Computed values

When ScWN3 in R3c is calculated with vdW-DF3-opt1 (remark: doubtful), the harmonic mean of the directional hole effective masses is 0.822 m0.
When monoclinic Ca5P8 in C2/m (+1% biaxial strain in the (001) plane) is calculated with DFT-PBEsol, the harmonic mean of the directional hole effective masses is 0.590 m0, the strain energy per atom is 1.514 meV per atom and the mean in-plane normal stress in the tension-positive convention is 1.167 GPa.